Calculated properties

a free-standing (011) film of 8 cation layers cut from monoclinic (P21/c) ZrO2, with 1 × (3 O replaced by 2 N) on each face per 38 Å² cell by one-shot HSE06 on r2SCAN+rVV10 orbitals and geometries (remark: not checked against measurements; the k-mesh can miss a band edge) => ionisation energy (mean of both faces) 5.71 eV, electron affinity (mean of both faces) 1.43 eV, calculated band gap (counting any surface states) 4.3 eV
freestanding (100)-oriented antipolar Pbca HfO2 thin film with a thickness of 5 cation layers, indices defined for lattice constants 10.0, 5.2, 5.0 Å, nothing adsorbed by HSE06 on r2SCAN+rVV10 geometries (remark: this method missed its lab check; the k-mesh can miss a band edge) => ionisation energy (from the bulk band edge, face with the higher vacuum level) 8.73 eV, ionisation energy (from the bulk band edge, face with the lower vacuum level) 8.46 eV
a free-standing (010) film of 2 cation layers cut from non-polar orthorhombic (Pbcn) Hf0.5Zr0.5O2, indexed on a 4.9 × 5.7 × 5.2 Å cell, Hf and Zr in alternate planes, bare by HSE06 on r2SCAN+rVV10 geometries (remark: not checked against measurements; it may have no barrier to the lower form; only metastable; the k-mesh can miss a band edge) => ionisation energy (face with the higher vacuum level) 6.07 eV, ionisation energy (face with the lower vacuum level) 5.75 eV, electron affinity (face with the higher vacuum level) 1.62 eV, electron affinity (face with the lower vacuum level) 1.30 eV, calculated band gap (counting any surface states) 4.5 eV